DFT-r2SCAN gives Co3Ir [Pm-3m] a net magnetic moment μ of 1.60 Bohr magnetons per atom.